Computed values

Mn substitution for Ni at the (110) TB in MnP-type NiSi, 1 solute atom per 0.68 nm² | RPBE (remark: not checked against measurements) | solute binding energy at the most stable site relative to a substitutional site in bulk NiSi, negative if bound -0.07 eV